DFT results

Within ωB97M-V//r²SCAN+rVV10, adsorbed CH<sub>3</sub>F on β-Si<sub>3</sub>N<sub>4</sub>(0001) with surface densities of 6.0 nm⁻² NH<sub>2</sub> and 6.0 nm⁻² NH (molecularly adsorbed at 0.67 per nm²) (remark: not checked against measurements) is found to have an adsorption energy (negative if bound) of -0.29 eV.
Within RPBE//rev-vdW-DF2, MoO<sub>2</sub>Br<sub>2</sub> on the (110) surface of molybdenum precovered with 10.7 oxygen atoms per nm² (slab cell with a surface area of 1.12 nm²) (remark: the same calculation in rev-vdW-DF2 missed its lab check on clean surfaces; the layer rearranges into a higher form than its reference, and a lower one may exist; it may split as it lands; the layer has a lower arrangement that the search missed) is found to have an adsorption energy (negative if bound) of -0.83 eV and a change in adsorption energy from the clean surface (positive if weaker) of 2.47 eV.
Within RPBE-D3//r²SCAN+rVV10, atomic H adsorbed on GaN(0001), with three F for every four top Ga atoms (coverage 0.95 per nm²) (remark: not checked against measurements; distant slab atoms move, so it may depend on the cell's size; the slab has an unscreened polarization field; a bond of the surface opens) is found to have an adsorption energy (negative if bound) of -1.71 eV and an adsorption energy (against half a free H2 molecule) of 0.58 eV.
CO<sub>2</sub> adsorbed on hydroxylated α-cristobalite SiO<sub>2</sub>(101) with 4.9 single Si–OH groups per nm² (molecularly adsorbed at 0.61 per nm²) was studied in r²SCAN+rVV10 (remark: this method missed its lab check), where its adsorption energy (negative if bound) equals -0.32 eV.
Within RPBE//rev-vdW-DF2, RuOF on the (0001) surface of ruthenium precovered with 3.9 oxygen atoms per nm² (slab cell with a surface area of 1.02 nm²) (remark: the same calculation in rev-vdW-DF2 missed its lab check on clean surfaces) is found to have an adsorption energy (negative if bound) of -3.17 eV and a change in adsorption energy from the clean surface (positive if weaker) of 0.77 eV.
Within RPBE, SiH4 adsorbed on bare β-Mo2N(001) (coverage 0.69 per nm², intact) (remark: the same calculation in r2SCAN+rVV10 missed its lab check; the surface is metastable, as it has a lower form; at best metastable, as a reacted form is lower in r2SCAN+rVV10) is found to have an adsorption energy (negative if bound) of -0.24 eV.
Ti(OiPr)4 adsorbed on fluorinated monoclinic HfO2(-111), with 18.3 F per nm² (molecularly adsorbed at 0.57 per nm²) was studied in ωB97M-V//r²SCAN+rVV10 (remark: not checked against measurements; the surface is metastable, as it has a lower form; a bond of the surface opens), where its adsorption energy (negative if bound) equals -2.90 eV.
Within rev-vdW-DF2//r²SCAN+rVV10, 3-hexyne adsorbed on amorphous Al2O3 with 7.2 OH per nm² (molecularly adsorbed at 0.45 per nm²) (remark: not checked against measurements; one small patch, and a learned potential made the glass; the surface is metastable, as it has a lower form; a bond of the surface opens) is found to have an adsorption energy (negative if bound) of -0.78 eV.